First-principles data

crystal & symmetry & case & method & remark & smallest-magnitude principal value of the ¹¹⁵In hyperfine tensor [MHz] & intermediate-magnitude principal value of the ¹¹⁵In hyperfine tensor [MHz] & largest-magnitude principal value of the ¹¹⁵In hyperfine tensor [MHz] \\
\hline
cubic In$_{2}$O$_{3}$ & - & oxygen interstitial, charge +1, spin 1/2, about C1 symmetry, nucleus: In with 6 O at 2.12 to 2.24 Å, 4.62 Å from the atom with the most spin & HSE06 & the isotropic part lacks core polarization & -6.04 & -6.54 & -6.57 \\
InGaZnO4 & P2/m & W on In's site next to a vacancy of In, Ga and Zn ordered in rows, charge +1, spin 1/2, on the In site with 6 O at a mean 2.19 Å and the In site with 6 O at a mean 2.19 Å, about C1 symmetry, nucleus: In with 6 O at 2.14 to 2.22 Å, 5.06 Å from the atom with the most spin & HSE06 & the isotropic part lacks core polarization & -4.94 & -5.67 & -5.85 \\